| compound | space group | case | method | remark | electron effective mass m* [m_e] |
|---|---|---|---|---|---|
| β-arsenic telluride | R-3m, rhombohedral | free-standing 2D crystal, thickness 1 layer | MVS | - | 0.14 |
| Al3GaInP5 | Imm2, orthorhombic | - | DFT-PBEsol | doubtful | 0.34 |
| BiS3Sb3Te3 | Pm, monoclinic | - | HISS+SOC | - | 0.17 |
| AlN2Y | Pna2_1, orthorhombic | - | DFT-PBEsol | - | 0.84 |